[r²SCAN+U] Sr5Mn5O13 [P4/m], at 300 K: lattice heat conductivity = 4.1 W m⁻¹ K⁻¹, isotopically pure κ_ph = 4.1 W m⁻¹ K⁻¹, lattice contribution to the thermal conductivity with 100 nm grains = 3.1 W m⁻¹ K⁻¹, phonon thermal diffusivity = 1.5 mm²/s, C_V = 2.73 MJ/(m³ K), heat-capacity-weighted anharmonic phonon linewidth as a percentage of frequency = 2.2
[r²SCAN+rVV10] MgCdZn2Te4 [I-42m], at 300 K: lattice heat conductivity = 6.2 W m⁻¹ K⁻¹, isotopically pure κ_ph = 6.4 W m⁻¹ K⁻¹, lattice contribution to the thermal conductivity with 100 nm grains = 2.8 W m⁻¹ K⁻¹, phonon thermal diffusivity = 4.9 mm²/s, C_V = 1.28 MJ/(m³ K), heat-capacity-weighted anharmonic phonon linewidth as a percentage of frequency = 1.2
[r2SCAN] Ho2O2(CN2) [P-3m1], at 300 K: lattice contribution to the thermal conductivity parallel to a = 11 W m⁻¹ K⁻¹, LTC along the b-axis = 11 W m⁻¹ K⁻¹, c-axis lattice thermal conductivity = 6.1 W m⁻¹ K⁻¹
[r²SCAN+U] α-SrCr2O4, at 600 K: lattice contribution to the thermal conductivity parallel to a = 8.4 W m⁻¹ K⁻¹, LTC along the b-axis = 4.0 W m⁻¹ K⁻¹, c-axis lattice thermal conductivity = 9.4 W m⁻¹ K⁻¹
[r2SCAN] PtGaO4 [I4_1md], at 600 K: lattice contribution to the thermal conductivity parallel to a = 9.4 W m⁻¹ K⁻¹, LTC along the b-axis = 9.4 W m⁻¹ K⁻¹, c-axis lattice thermal conductivity = 11 W m⁻¹ K⁻¹
[r²SCAN+rVV10] Mg2Ga2SeS4 [P-3m1], at 600 K: lattice contribution to the thermal conductivity parallel to a = 6.0 W m⁻¹ K⁻¹, LTC along the b-axis = 6.0 W m⁻¹ K⁻¹
[r2SCAN] Mg3MnS4 [P2/c], at 600 K: lattice heat conductivity = 2.8 W m⁻¹ K⁻¹, isotopically pure κ_ph = 2.8 W m⁻¹ K⁻¹, lattice contribution to the thermal conductivity with 100 nm grains = 2.2 W m⁻¹ K⁻¹, phonon thermal diffusivity = 1.2 mm²/s, C_V = 2.30 MJ/(m³ K), heat-capacity-weighted anharmonic phonon linewidth as a percentage of frequency = 5.8
[r2SCAN] MgGeN2 [I-42d], at 600 K: lattice contribution to the thermal conductivity parallel to a = 29 W m⁻¹ K⁻¹, LTC along the b-axis = 29 W m⁻¹ K⁻¹, c-axis lattice thermal conductivity = 31 W m⁻¹ K⁻¹
[r2SCAN] ordered Mg0.5Zn0.5F2 [Pnc2], at 600 K: lattice contribution to the thermal conductivity parallel to a = 3.4 W m⁻¹ K⁻¹, LTC along the b-axis = 3.1 W m⁻¹ K⁻¹, c-axis lattice thermal conductivity = 3.5 W m⁻¹ K⁻¹
[r²SCAN+U] double perovskite CaMnTi2O6 [P4_2mc], at 300 K: lattice heat conductivity = 3.7 W m⁻¹ K⁻¹, isotopically pure κ_ph = 3.7 W m⁻¹ K⁻¹, lattice contribution to the thermal conductivity with 100 nm grains = 3.1 W m⁻¹ K⁻¹, phonon thermal diffusivity = 1.2 mm²/s, C_V = 2.98 MJ/(m³ K), heat-capacity-weighted anharmonic phonon linewidth as a percentage of frequency = 3.3
[r²SCAN+rVV10] Ba2PCl [R-3m], at 300 K: lattice contribution to the thermal conductivity parallel to a = 3.1 W m⁻¹ K⁻¹, LTC along the b-axis = 3.1 W m⁻¹ K⁻¹, c-axis lattice thermal conductivity = 1.5 W m⁻¹ K⁻¹
[r²SCAN+rVV10] CeBiOS2 [P4/nmm], at 300 K (remark: metallic, and in good metals electrons carry most of the heat; the lattice part leaves out scattering by electrons, so may be too high): lattice heat conductivity = 3.1 W m⁻¹ K⁻¹, isotopically pure κ_ph = 3.1 W m⁻¹ K⁻¹, lattice contribution to the thermal conductivity with 100 nm grains = 2.8 W m⁻¹ K⁻¹, phonon thermal diffusivity = 1.7 mm²/s, C_V = 1.76 MJ/(m³ K), heat-capacity-weighted anharmonic phonon linewidth as a percentage of frequency = 4.9
[r2SCAN] Sr3SiO5 [P4/ncc], at 300 K: lattice contribution to the thermal conductivity parallel to a = 1.9 W m⁻¹ K⁻¹, LTC along the b-axis = 1.9 W m⁻¹ K⁻¹, c-axis lattice thermal conductivity = 1.6 W m⁻¹ K⁻¹
[r²SCAN+rVV10] IrSe2F [R3m], at 600 K: lattice contribution to the thermal conductivity parallel to a = 5.7 W m⁻¹ K⁻¹, LTC along the b-axis = 5.7 W m⁻¹ K⁻¹
[r²SCAN+rVV10] YIn3Se4 [R-3m], at 300 K: lattice heat conductivity = 0.83 W m⁻¹ K⁻¹, isotopically pure κ_ph = 0.83 W m⁻¹ K⁻¹, lattice contribution to the thermal conductivity with 100 nm grains = 0.77 W m⁻¹ K⁻¹, phonon thermal diffusivity = 0.55 mm²/s, C_V = 1.50 MJ/(m³ K), heat-capacity-weighted anharmonic phonon linewidth as a percentage of frequency = 7.6
[r²SCAN+U] rhombohedral La2NiMnO6 [R-3], at 600 K: lattice heat conductivity = 1.5 W m⁻¹ K⁻¹, isotopically pure κ_ph = 1.5 W m⁻¹ K⁻¹, lattice contribution to the thermal conductivity with 100 nm grains = 1.4 W m⁻¹ K⁻¹, phonon thermal diffusivity = 0.44 mm²/s, C_V = 3.34 MJ/(m³ K), heat-capacity-weighted anharmonic phonon linewidth as a percentage of frequency = 7.4
[r²SCAN+U] BaDyFe4O7 [P1], at 300 K: lattice heat conductivity = 1.2 W m⁻¹ K⁻¹, isotopically pure κ_ph = 1.2 W m⁻¹ K⁻¹, lattice contribution to the thermal conductivity with 100 nm grains = 1.1 W m⁻¹ K⁻¹, phonon thermal diffusivity = 0.50 mm²/s, C_V = 2.47 MJ/(m³ K), heat-capacity-weighted anharmonic phonon linewidth as a percentage of frequency = 5.9
[r2SCAN] Y4N2Se2S [C2/m], at 600 K: lattice contribution to the thermal conductivity parallel to a = 2.8 W m⁻¹ K⁻¹, LTC along the b-axis = 4.2 W m⁻¹ K⁻¹, c-axis lattice thermal conductivity = 2.6 W m⁻¹ K⁻¹
[r2SCAN] In2RhS4 [Imma], at 300 K (remark: metallic, and in good metals electrons carry most of the heat; the lattice part leaves out scattering by electrons, so may be too high): lattice contribution to the thermal conductivity parallel to a = 3.5 W m⁻¹ K⁻¹, LTC along the b-axis = 4.0 W m⁻¹ K⁻¹, c-axis lattice thermal conductivity = 3.4 W m⁻¹ K⁻¹
[r2SCAN] ordered In0.5Ga0.5S [I4/mcm], at 300 K: lattice heat conductivity = 2.2 W m⁻¹ K⁻¹, isotopically pure κ_ph = 2.2 W m⁻¹ K⁻¹, lattice contribution to the thermal conductivity with 100 nm grains = 1.8 W m⁻¹ K⁻¹, phonon thermal diffusivity = 1.3 mm²/s, C_V = 1.65 MJ/(m³ K), heat-capacity-weighted anharmonic phonon linewidth as a percentage of frequency = 6.4
[r²SCAN+rVV10] Rb2SnAs2 [Ibam], at 300 K: lattice heat conductivity = 0.88 W m⁻¹ K⁻¹, isotopically pure κ_ph = 0.88 W m⁻¹ K⁻¹, lattice contribution to the thermal conductivity with 100 nm grains = 0.74 W m⁻¹ K⁻¹, phonon thermal diffusivity = 0.78 mm²/s, C_V = 1.12 MJ/(m³ K), heat-capacity-weighted anharmonic phonon linewidth as a percentage of frequency = 3.8
[r²SCAN+U] NiSnF6 [R-3], at 600 K: lattice contribution to the thermal conductivity parallel to a = 3.0 W m⁻¹ K⁻¹, LTC along the b-axis = 3.0 W m⁻¹ K⁻¹, c-axis lattice thermal conductivity = 4.4 W m⁻¹ K⁻¹
[r2SCAN] Ca3Ga2Sn2SiO12 [I4_1/acd], at 300 K: lattice heat conductivity = 6.1 W m⁻¹ K⁻¹, isotopically pure κ_ph = 6.1 W m⁻¹ K⁻¹, lattice contribution to the thermal conductivity with 100 nm grains = 3.8 W m⁻¹ K⁻¹, phonon thermal diffusivity = 2.4 mm²/s, C_V = 2.53 MJ/(m³ K), heat-capacity-weighted anharmonic phonon linewidth as a percentage of frequency = 1.2
[r2SCAN] CuAlTeS [Cc], at 600 K: lattice heat conductivity = 3.1 W m⁻¹ K⁻¹, isotopically pure κ_ph = 3.2 W m⁻¹ K⁻¹, lattice contribution to the thermal conductivity with 100 nm grains = 1.7 W m⁻¹ K⁻¹, phonon thermal diffusivity = 1.7 mm²/s, C_V = 1.80 MJ/(m³ K), heat-capacity-weighted anharmonic phonon linewidth as a percentage of frequency = 5.7
[r²SCAN+U] MnTe6O13 [R-3], at 300 K: lattice heat conductivity = 1.4 W m⁻¹ K⁻¹, isotopically pure κ_ph = 1.4 W m⁻¹ K⁻¹, lattice contribution to the thermal conductivity with 100 nm grains = 1.2 W m⁻¹ K⁻¹, phonon thermal diffusivity = 0.64 mm²/s, C_V = 2.23 MJ/(m³ K), heat-capacity-weighted anharmonic phonon linewidth as a percentage of frequency = 3.9
[r2SCAN] ZnIn2O4 [Pnma], at 600 K: lattice contribution to the thermal conductivity parallel to a = 2.9 W m⁻¹ K⁻¹, LTC along the b-axis = 4.5 W m⁻¹ K⁻¹, c-axis lattice thermal conductivity = 2.0 W m⁻¹ K⁻¹
[r2SCAN] double perovskite NaCa2IO6, at 300 K: lattice heat conductivity = 2.6 W m⁻¹ K⁻¹, isotopically pure κ_ph = 2.6 W m⁻¹ K⁻¹, lattice contribution to the thermal conductivity with 100 nm grains = 2.1 W m⁻¹ K⁻¹, phonon thermal diffusivity = 1.0 mm²/s, C_V = 2.51 MJ/(m³ K), heat-capacity-weighted anharmonic phonon linewidth as a percentage of frequency = 3.2
[r²SCAN+rVV10] Sc2Te3 [Immm], at 600 K: lattice contribution to the thermal conductivity parallel to a = 3.1 W m⁻¹ K⁻¹, LTC along the b-axis = 3.0 W m⁻¹ K⁻¹, c-axis lattice thermal conductivity = 1.4 W m⁻¹ K⁻¹
[r²SCAN+U] rhombohedral FeF3 [R-3c], at 600 K: lattice contribution to the thermal conductivity parallel to a = 2.9 W m⁻¹ K⁻¹, LTC along the b-axis = 2.9 W m⁻¹ K⁻¹, c-axis lattice thermal conductivity = 4.0 W m⁻¹ K⁻¹
[r²SCAN+rVV10] TmOI [P4/nmm], at 600 K: lattice heat conductivity = 2.9 W m⁻¹ K⁻¹, isotopically pure κ_ph = 2.9 W m⁻¹ K⁻¹, lattice contribution to the thermal conductivity with 100 nm grains = 2.4 W m⁻¹ K⁻¹, phonon thermal diffusivity = 1.6 mm²/s, C_V = 1.76 MJ/(m³ K), heat-capacity-weighted anharmonic phonon linewidth as a percentage of frequency = 3.8
[r2SCAN] RbV5S8 [Cm], at 300 K: lattice contribution to the thermal conductivity parallel to a = 3.0 W m⁻¹ K⁻¹, LTC along the b-axis = 7.1 W m⁻¹ K⁻¹, c-axis lattice thermal conductivity = 2.8 W m⁻¹ K⁻¹
[r2SCAN] CaSe2 [I4/mcm], at 600 K: lattice heat conductivity = 1.6 W m⁻¹ K⁻¹, isotopically pure κ_ph = 1.6 W m⁻¹ K⁻¹, lattice contribution to the thermal conductivity with 100 nm grains = 1.4 W m⁻¹ K⁻¹, phonon thermal diffusivity = 0.97 mm²/s, C_V = 1.67 MJ/(m³ K), heat-capacity-weighted anharmonic phonon linewidth as a percentage of frequency = 5.3